Simulation summary

compound	case	functional	remark	E$_{elec}$(products) − E$_{elec}$(reactants) [eV]	ΔG at 200 °C with each gas at 1 bar [eV]	ΔG at 300 °C with each gas at 1 bar [eV]	ΔG at 400 °C with each gas at 1 bar [eV]
reaction Co(iPr-amd)2(g) + 2 SiH3N(CH3)2(g) → CoSi2(s) + 4 CH2CNCCH(g) + 2 CH3NCH2(g) + 15 H2(g)	iPr-amd: N,N'-diisopropylacetamidinate	RPBE//rev-vdW-DF2	this method missed its lab check, putting depositions too far uphill	21.31	5.78	3.24	0.66